At the GGA-PBEsol level, orthorhombic Cu5Au3In intermetallic in No. 44 shows an electronic density of states near the Fermi level (within about 0.4 eV) of 0.317 states/eV per atom, a maximum zone-centre phonon frequency ω_max of the modelled cell of 183.6 1/cm and a mixing energy relative to Cu8In and Au8In in the I4/mmm structure of -26.97 meV per atom.

At the r²SCAN+SOC level, neutral antisite Al on the Sc sublattice in tetragonal ScPt6Al intermetallic in No. 123 (32-atom supercell) shows an electronic density of states near the Fermi level (within about 0.4 eV) of 0.554 states/eV per atom.